At the r2SCAN+rVV10 level, Ga4GeSb2Te (space group I-42m) shows a lattice thermal conductivity along the most conductive direction at 300 K (BTE, r2SCAN) of 14.02 W/mK.
According to DFT (r2SCAN), orthorhombic Na₅YO₄ (space group Pbca) (temperature: 300) has a lattice thermal conductivity along the most conductive direction at 300 K (BTE, r2SCAN) of 2.52 W/mK, an average LTC at 300 K excluding isotope scattering, from r2SCAN Boltzmann transport calculations of 2.43 W/mK, a Γ_4ph/Γ_total of heat-carrying phonons (r2SCAN, 300 K) of 5.37 %, a Λ at κ_cum/κL = 0.5 (r2SCAN phonon BTE, 300 K) of 31.7 nm, an a-axis lattice thermal conductivity at 300 K (r2SCAN, phonon BTE) of 2.29 W/mK and a lattice thermal conductivity along the b axis at 300 K (BTE, r2SCAN) of 2.52 W/mK.
At the DFT (r2SCAN) level, orthorhombic ordered Cd₀.₇₅Zn₀.₂₅O (space group Pmn2₁) shows a lattice thermal conductivity along the most conductive direction at 300 K (BTE, r2SCAN) of 8.08 W/mK and a ratio of polycrystalline to single-crystal lattice thermal conductivity for 50 nm grains at 300 K in r2SCAN of 59.1 %.
According to r2SCAN+rVV10, rucklidgeite (PbBi₂Te₄) (space group R3̄m) has a lattice thermal conductivity along the most conductive direction at 300 K (BTE, r2SCAN) of 1.53 W/mK.
According to DFT (r2SCAN), monoclinic Sc₂SnTe₄ (space group C2/m) has a lattice thermal conductivity along the most conductive direction at 300 K (BTE, r2SCAN) of 1.40 W/mK.
According to DFT (r2SCAN), cubic Pt₂In₂O₇ (space group Fd3̄m) has a lattice thermal conductivity along the most conductive direction at 300 K (BTE, r2SCAN) of 15.87 W/mK and a lattice thermal conductivity enhancement on isotopic purification at 300 K (r2SCAN) of 0.19 %.
According to r2SCAN+rVV10, hexagonal CaB₂C₆ (space group P6/mmm) (temperature: 300) (remark: without scattering by electrons; metallic, and in good metals electrons carry most of the heat; the lattice part leaves out scattering by electrons, so may be too high) has a lattice thermal conductivity along the most conductive direction at 300 K (BTE, r2SCAN) of 105.58 W/mK, an average LTC at 300 K excluding isotope scattering, from r2SCAN Boltzmann transport calculations of 84.70 W/mK, an a-axis lattice thermal conductivity at 300 K (r2SCAN, phonon BTE) of 105.58 W/mK, a lattice thermal conductivity along the b axis at 300 K (BTE, r2SCAN) of 105.58 W/mK and a κph ∥ c (300 K, BTE, r2SCAN) of 18.50 W/mK.
According to DFT (r2SCAN), monoclinic Cu₂Al₂TeS₃ (space group C2) has a lattice thermal conductivity along the most conductive direction at 300 K (BTE, r2SCAN) of 6.33 W/mK.
At the DFT (r2SCAN) level, monoclinic HfSi₂O₆ (space group C2/c) shows a lattice thermal conductivity along the most conductive direction at 300 K (BTE, r2SCAN) of 13.53 W/mK and a lattice thermal conductivity enhancement on isotopic purification at 300 K (r2SCAN) of 0.43 %.
According to DFT (r2SCAN), Ba3Ti2O7 (space group Fmm2) has a lattice thermal conductivity along the most conductive direction at 300 K (BTE, r2SCAN) of 5.05 W/mK.
At the DFT (r2SCAN) level, tetragonal Mg₂HgCdS₄ (space group I4̄2m) shows a lattice thermal conductivity along the most conductive direction at 300 K (BTE, r2SCAN) of 4.67 W/mK.
According to DFT (r2SCAN), monoclinic Ag₂In₂TeS₃ (space group C2) has a lattice thermal conductivity along the most conductive direction at 300 K (BTE, r2SCAN) of 0.93 W/mK.